First-principles data

Sc3IrO6 (scandium iridium oxide) in No. 148, (21-34) surface plane by DFT (r2SCAN) => surface energy 1.53 J/m²
pyrochlore cadmium pyroantimonate by a search for surface states (r2SCAN) (remark: may differ on a face or cut of like energy) => computed reach of empty surface states into the gap 0.17 eV, computed reach of filled surface states into the gap 0.92 eV, computed part of the gap that surface states fill 1.09 eV
MnZrO3 (manganese zirconium oxide) in No. 148, (10-14) surface plane by r2SCAN+U => surface energy 0.95 J/m²
Cu3SbSe4 in I-42m, (102) surface by RPBE (remark: relaxed again to a volume 9% larger than its try's) => adsorption energy of H by RPBE -0.17 eV, adsorption energy of OH by RPBE 0.67 eV, adsorption energy of H less that of OH by RPBE -0.85 eV
Cu2HgSiTe2Se2 in No. 5 by hybrid DFT (HSE06) => computed least direct gap 0.84 eV, computed band gap with spin-orbit coupling 0.73 eV
Pr-Ir-Ga compound PrIr2Ga2 in No. 129 by DFT (r2SCAN) => volume 18.7 Å³ per atom
BaNpO4 (barium neptunium oxide) in No. 57 by hybrid DFT (HSE06) => computed band gap 3.87 eV
CdGe2O5 in No. 2 by hybrid DFT (HSE06) => computed least direct gap 3.77 eV, computed band gap with spin-orbit coupling 3.61 eV
Ra2NdTaO6 (radium neodymium tantalum oxide) in No. 225 by DFT (r2SCAN) => volume 16.4 Å³ per atom
strontium indium oxide in No. 62 by hybrid DFT (HSE06) => bulk modulus in HSE06 146 GPa, shear modulus in HSE06 71 GPa, Young's modulus in HSE06 184 GPa
Hf2S3 in C2/m, (010) surface by DFT (r2SCAN) => surface energy 0.77 J/m²
AlSiSe3 in No. 162 by DFT (r2SCAN) => volume 23.9 Å³ per atom
Ti3Re2Cd in P4/mmm, (001) surface by RPBE => adsorption energy of O by RPBE -2.13 eV
paraelectric tin hexathiohypodiphosphate by DFT (r2SCAN) => formation energy -0.41 eV per atom
Li4Bi2O5 in P-1 by DFT (r2SCAN) => shear modulus 34 GPa, Young's modulus 85 GPa
Ta-Mo-Pt compound Ta6Mo5Pt in No. 71, (001) surface plane by DFT (r2SCAN) (remark: on the Ta2MoPt side of (001), next to Mo and Ta) => barrier to splitting adsorbed CH4 in r2SCAN 0.60 eV, barrier to splitting gaseous CH4 in r2SCAN 0.545 eV, energy of CH4's fragments side by side in r2SCAN -0.83 eV, transition-state energy for splitting CH4 in r2SCAN 0.55 eV
Zn2TiON2 in Cmc21 by HSE06+D3 => formation energy -1.14 eV per atom
orthorhombic trinickel bis(arsenate) by r2SCAN+U => formation energy -1.42 eV per atom; vs measured: Ni3(AsO4)2 (phase not stated): formation enthalpy = -1849.3 kJ/mol (298.15 K)
Zr3Cu4Ge6 (zirconium copper germanide) in No. 139, B(i) by DFT (r2SCAN) => binding energy of one added B atom -2.06 eV, volume that one added B atom takes up 4.8 Å³, change of the cell's net moment with one B atom added 0.00 μB
Cu4GeP8 in No. 88 by hybrid DFT (HSE06) => computed least direct gap 2.08 eV, computed band gap with spin-orbit coupling 1.85 eV
Ta2Cr3Si (tantalum chromium silicide) in No. 194 by DFT-PBEsol => magnetic moment 0.00 μB per atom
NbCu in Cmcm by r2SCAN+rVV10 => bulk modulus 179 GPa
thallium gallium ditelluride in No. 140, (301) surface plane by r2SCAN+rVV10 => surface energy 0.38 J/m²
Nd2CuTe4 in P21 by r2SCAN+rVV10 => density 7.02 g/cm³, energy above competing phases 40 meV/atom, states at Fermi level 0.07 per eV per atom
LiNiSbO4 in No. 74 by r2SCAN+U => volume 11.2 Å³ per atom
Cu2HgSnTe4 (copper mercury tin telluride) in No. 82, (114) surface plane by r2SCAN+rVV10 => surface energy 0.48 J/m²
PdTeI in No. 131 by DFT (r2SCAN) => shear modulus 16 GPa, Young's modulus 41 GPa
Ni5Ge3 in C2/c, (111) surface, no spin by DFT (r2SCAN) => work function 4.79 eV
Zr-Ag-Cd compound Zr2AgCd in No. 123 by DFT (r2SCAN) => bulk modulus 93 GPa
HfTaSi (hafnium tantalum silicide) in No. 69 by DFT (r2SCAN) => bulk modulus 185 GPa
Sm5Ga2Te2 (samarium gallium telluride) in No. 64 by DFT (r2SCAN) (remark: 4f moments left out) => magnetic moment 0.33 μB per atom
triclinic WO3 in P-1 by an optimally tuned hybrid (PBE-based) => tuned share of exact exchange at short range 22.0 %, spread of the Wannier function that it's tuned on 1.12 Å²